Calculated properties

Q: What does PBEsol+D3(BJ) give for tetragonal Na2La2BiCl5 in No. 139?
A: The cell volume per atom is 32.2 Å³/atom.

Q: What does PBEsol give for monoclinic PdFe2Te4 in No. 12 (uudd state)?
A: The total magnetic moment per atom is 0.00 μ_B/atom.

Q: What does r2SCAN give for orthorhombic Sr2Cu3O5 in No. 71 (-1.5% (001) biaxial strain)?
A: The lattice parameter along the a axis is 3.377 Å, the unit-cell edge length b is 3.858 Å, the lattice parameter c is 18.76 Å, the volumetric mass density is 6.058 g/cm³, the average distance from each atom to its closest neighbor is 2.060 Å and the min. O–1NN distance is 1.929 Å.

Task: estimate the rev-vdW-DF2 result for monoclinic PdV2Te6 in No. 12.
Answer: cell volume per atom 24.5 Å³/atom